Calculated properties

crystal & symmetry & case & method & remark & result \\
\hline
titanium nitride Ti$_{6}$N$_{5}$ & C2/m & - & DFT (r2SCAN) & - & adsorption energy of Cl by r2SCAN -2.327 eV \\
tantalum carbide Ta$_{3}$C & R$\bar{3}$m & - & DFT (r2SCAN) & −3.26 eV and −2.73 eV on other faces & adsorption energy of Cl by r2SCAN -2.84 eV \\
hafnium nitride Hf$_{4}$N$_{5}$ & I4/m & - & DFT (r2SCAN) & −2.58 eV on another face & adsorption energy of Cl by r2SCAN -2.16 eV \\
copper ruthenium oxide Cu$_{3}$Ru$_{4}$O$_{12}$ & Im$\bar{3}$ & (110) slab & DFT (r2SCAN) & - & adsorption energy of Cl by r2SCAN -0.59 eV \\
barium aluminum silicide BaAl$_{3}$Si & I4mm & - & DFT (r2SCAN) & - & adsorption energy of Cl by r2SCAN -2.561 eV \\
V2C & Pbcn & (100) surface, slab: large & DFT (r2SCAN) & - & adsorption energy of Cl by r2SCAN -2.97 eV \\
titanium nitride Ti$_{6}$N & P$\bar{3}$1m & (0001) slab, slab: large & DFT (r2SCAN) & - & adsorption energy of Cl by r2SCAN -3.05 eV; adsorption energy of OH by r2SCAN -3.00 eV; adsorption energy of Cl less that of OH by r2SCAN -0.053 eV \\
Cu$_{3}$AsS$_{4}$ (100) & P$\bar{4}$3m & slab: large & DFT (r2SCAN) & - & adsorption energy of Cl by r2SCAN 0.08 eV \\